First-principles data

formula	symmetry	system	functional	remark	result
(010)-oriented orthorhombic SnNi2Y2 surface	#71	slab thickness = 8.3 Å	PBEsol	-	surface energy 1.39 J/m²
tetragonal ZnPd9Cr2	#123	Ti_Cr, 1 in every 8 substituted	PBEsol	not the ground state	substitution energy -2.63 eV
(100)-oriented orthorhombic GaCu2Ni3 surface	#65	slab thickness = 11.0 Å	r2SCAN	-	work function 4.80 eV
(010)-oriented orthorhombic Ti2ScN3 surface	#71	slab thickness = 6.4 Å	r2SCAN	-	surface energy 1.43 J/m²
Mg14GaSn	Amm2	neutral Mg vacancy (site 5 of 7), 32-atom cell, from the pure elements	PET-OMat-S (machine-learned potential)	-	defect formation energy 0.79 eV
CsNiI3	P63/mmc	(10-10) surface, 6.8 Å film	PBEsol	not the ground state	largest spin moment on one atom 1.239 μB
CaMg5La2	I4/mmm	(100) surface, 12.4 Å film	HSE06	doubtful: it includes the strain energy of another functional's geometry	surface energy 0.72 J/m²
(010)-oriented monoclinic In2PSb surface	#8	slab thickness = 4.4 Å	r2SCAN	-	surface energy 0.43 J/m²
tetragonal RbCs3Te2	#115	neutral V_Cs (site 1 of 3), pure-element reservoirs, 24-atom supercell	PBEsol	-	defect formation energy 2.58 eV
(010)-oriented orthorhombic TaCuRb2Se4 surface	#70	slab thickness = 10.4 Å	HISS	-	computed band gap 2.39 eV
hexagonal SnZrScC	#187	neutral Sc_Zr, 32-atom supercell	LDA	-	density of states within about 0.4 eV of the Fermi level 0.366 states/eV per atom
orthorhombic SnPd2P	#62	S_P, 1 in every 8 substituted	SevenNet-l3i5 (machine-learned potential)	-	substitution energy 0.35 eV